Task: estimate the r2SCAN meta-GGA result for interstitial H near the Al₂O₃/GaN(0001) interface (z = 3.7 Å into the a-Al₂O₃ from interface 1, GaN Ga face (0001) against amorphous Al₂O₃, coordination 1 O (q = +1) and 2 Al (q = -1)) (remark: one site in one model; shallow levels aren't counted; its depth differs with its charge).
Answer: lowest-energy charge state with the Fermi level at the GaN valence band edge 1 e and charge state with the lowest formation energy for EF at the CBM of GaN -1 e

Task: estimate the HSE06 hybrid DFT result for an O vacancy near the interface of SiO2 on the polar faces of GaN (0.7 Å into the amorphous SiO2 from interface 1, the Ga face, (0001), of GaN against SiO2) (remark: one site in one model; shallow levels aren't counted).
Answer: lowest-energy charge state with the Fermi level at the GaN valence band edge 2 e and charge state with the lowest formation energy for EF at the CBM of GaN 0.00 e